| crystal | space group | system | functional | remark | result |
|---|---|---|---|---|---|
| tetragonal CsAgMgTe2 | I-4m2 | uniaxially strained by +1.5% along [100] | r²SCAN | - | strain energy 1.023 meV/atom; uniaxial stress (tension positive) 0.640 GPa |
| monoclinic HfZrS3Te | Cm | under biaxial strain of +0.75% in the (100) plane | rVV10 | - | strain energy 1.017 meV/atom; mean in-plane stress σ∥ (positive = tensile) 0.891 GPa |
| rock-salt NaF | - | under biaxial strain of -3% in the (111) plane | PET-OMat-S+D3(BJ) (machine-learned potential) | - | strain energy 6.999 meV/atom; mean in-plane stress σ∥ (positive = tensile) -3.221 GPa |
| kagome FeGe | - | under biaxial strain of -1.5% in the (10-10) plane | HISS | doubtful | strain energy 4.876 meV/atom; mean in-plane stress σ∥ (positive = tensile) -3.537 GPa |
| Sn3Pb2Si3 | P3m1 | -0.5% biaxial strain in the (10-10) plane | GGA-PBEsol | - | strain energy 0.498 meV/atom; mean in-plane stress σ∥ (positive = tensile) -0.530 GPa |
| cubic MnNi7 | Fm-3m | under biaxial strain of -2.25% in the (001) plane | MACE-MPA-0 (machine-learned potential) | - | strain energy 10.38 meV/atom; mean in-plane stress σ∥ (positive = tensile) -7.032 GPa |
| tetragonal Zr2PdSb3 | P-4m2 | under biaxial strain of -1.5% in the (001) plane | PET-OMat-S (machine-learned potential) | - | strain energy 4.523 meV/atom; mean in-plane stress σ∥ (positive = tensile) -2.186 GPa |
| trigonal LaH2I | P-3m1 | [11-20], [0001] shear strain component = +5.4% | PET-MAD-S 1.6+D3(BJ) (machine-learned potential) | - | strain energy 1.518 meV/atom; shear stress τ 0.405 GPa |
| LaPtSbO6 | P312 | +1.6% biaxial strain in the (0001) plane, other dimensions held | r²SCAN | - | strain energy 8.571 meV/atom; mean in-plane stress σ∥ (positive = tensile) 5.945 GPa |
| hexagonal SiSn | P6_3mc | under biaxial strain of -2% in the (0001) plane | MS-PBEl | - | strain energy 11.21 meV/atom; mean in-plane stress σ∥ (positive = tensile) -3.160 GPa |
| rhombohedral Cd2Zn3Se3Te2 | R3m | under biaxial strain of -0.5% in the (11-20) plane | r²SCAN | - | strain energy 0.399 meV/atom; mean in-plane stress σ∥ (positive = tensile) -0.468 GPa |
| rhombohedral Cs2RbMg3H9 | R-3m | -3% strain along [11-20], no Poisson relaxation | SevenNet-0 (machine-learned potential) | - | strain energy 1.745 meV/atom; uniaxial stress (tension positive) -1.237 GPa |
| YInO3 | Pnma | +2.25% shear strain between [001] and [010] | MACE-MPA-0 (machine-learned potential) | - | strain energy 0.994 meV/atom; shear stress τ 1.060 GPa |
| CuAlTe2 | R3m | +4.5% uniaxial strain along [1-100] | PET-OMAD-S (machine-learned potential) | - | strain energy 9.675 meV/atom; uniaxial stress (tension positive) 2.621 GPa |
| cubic MoSnO4 | P2_13 | under biaxial strain of +3% in the (001) plane | r²SCAN | - | strain energy 3.477 meV/atom; mean in-plane stress σ∥ (positive = tensile) 1.012 GPa |
| monoclinic InGaAl2Sb2As2 | Cm | uniaxially strained by +3.6% along [010] | r²SCAN | - | strain energy 9.048 meV/atom; uniaxial stress (tension positive) 2.891 GPa |
| orthorhombic Fr2CuAgTiS4 | C222 | uniaxially strained by +1% along [010] | GGA-PBEsol | - | strain energy 0.338 meV/atom; uniaxial stress (tension positive) 0.420 GPa |
| rhombohedral Pb3Zn2Se5 | R3m | +2% (0001) biaxial strain, out-of-plane dimension fixed | rVV10 | - | strain energy 6.831 meV/atom; mean in-plane stress σ∥ (positive = tensile) 1.832 GPa |
| monoclinic SrAsH | P2_1/m | under biaxial strain of +1.6% in the (010) plane | r²SCAN | - | strain energy 2.385 meV/atom; mean in-plane stress σ∥ (positive = tensile) 1.043 GPa |
| wurtzite BeTe | P6_3mc | +2.4% (0001) biaxial strain, out-of-plane dimension fixed | PET-MAD-S 1.6 (machine-learned potential) | - | strain energy 10.81 meV/atom; mean in-plane stress σ∥ (positive = tensile) 3.017 GPa |
| tetragonal RbIn4I5 | I4/m | +2.25% (001) biaxial strain, out-of-plane dimension fixed | GGA-PBEsol | - | strain energy 5.344 meV/atom; mean in-plane stress σ∥ (positive = tensile) 0.855 GPa |
| orthorhombic Bi2GeO5 | Cmc2_1 | +3% (001) biaxial strain, out-of-plane dimension fixed | PET-MAD-S 1.6 (machine-learned potential) | - | strain energy 12.99 meV/atom; mean in-plane stress σ∥ (positive = tensile) 4.333 GPa |
| cassiterite (SnO2) | - | under biaxial strain of +2% in the (100) plane | optB88-vdW | - | strain energy 7.417 meV/atom; mean in-plane stress σ∥ (positive = tensile) 4.833 GPa |
| rock-salt InSe | - | under biaxial strain of +2.25% in the (001) plane | r²SCAN | doubtful: the k-mesh, or the interpolation on it, may be too coarse | strain energy 4.481 meV/atom; mean in-plane stress σ∥ (positive = tensile) 1.076 GPa |